DFT (r2SCAN) gives Na4TlRh3O8 (R-3m) an energy spacing of the two uppermost valence bands of 0.15 eV.

DFT (r2SCAN) gives Y$_2$Ru$_3$Cu (R-3m) an elastic stiffness constant C$_{11}$ of 202 GPa, an elastic stiffness constant C$_{12}$ of 167 GPa, an elastic stiffness constant C$_{13}$ of 92.0 GPa, an elastic stiffness constant C$_{33}$ of 223 GPa, an elastic stiffness constant C$_{44}$ of 42.0 GPa and an elastic stiffness constant C$_{14}$ of 7.9 GPa.

DFT (r2SCAN) predicts that CaAu$_2$O$_4$ (I4$_1$/a) has a dE_g/dP of 16.1 meV/GPa, a theoretical slope of E$_g$ versus the natural logarithm of volume of -1.82 eV, a theoretical a$_V$ (lowest direct gap) of -1.71 eV and a bulk modulus of 113 GPa.

DFT (r2SCAN) gives Sr$_3$Pd$_2$Zn$_4$ (C2/m) a ρλ product along the least favorable axis of 24.3 ×10⁻¹⁶ Ω m².

DFT (r2SCAN) predicts that CaGa$_2$(SeO$_3$)$_4$ (P-1) has a 4s-projected electron count per Ga site in the occupied bands of 0.5, a centroid of the occupied Ga 4s PDOS (E$_{VBM}$ = 0) of -6.70 eV, a 4p-projected electron count per Ga site in the occupied bands of 0.8, a centroid of the occupied Ga 4p PDOS (E$_{VBM}$ = 0) of -4.71 eV, a 4p-projected electron count per Se site in the occupied bands of 2.1 and a centroid of the occupied Se 4p PDOS (E$_{VBM}$ = 0) of -4.78 eV.

r²SCAN+rVV10 gives CdBiSb (C2) an imaginary part of the interband dielectric function at 0.5 eV of 47, an imaginary part of the interband dielectric function at 0.75 eV of 38, an imaginary part of the interband dielectric function at 1 eV of 46, an imaginary part of the interband dielectric function at 1.25 eV of 49, an imaginary part of the interband dielectric function at 1.5 eV of 49 and an imaginary part of the interband dielectric function at 2 eV of 39.

r²SCAN+U gives CrSnO4 (C2/m) a site-resolved magnetic moment (Cr) of 1.81 Bohr magnetons.

DFT (r2SCAN) predicts that YNi2Si3 (I4/mmm) has a heat of formation of -0.71 eV atom⁻¹.